First-principles data

Cu5AgP (P4/mmm) by PET-OMat-S (machine-learned potential) => single-crystal elastic constant C44 31.46 GPa, Voigt-Reuss-Hill Poisson ratio ν_VRH 0.379, longitudinal acoustic velocity (polycrystalline average) 4.481 km s⁻¹, polycrystalline transverse sound velocity 1.977 km s⁻¹, θD^el 278.8 K